Computed values

1. Ti6InSn (space group P21/m), 2 + 2 superlattice: r2SCAN mean distance from In to its 12 nearest neighbours 2.951 Å, mean distance from Sn to its 12 nearest neighbours 2.943 Å
2. InAlB₄ (space group Pmmm), 1/1 superlattice: PBEsol mean distance from In to its 12 nearest neighbours 2.561 Å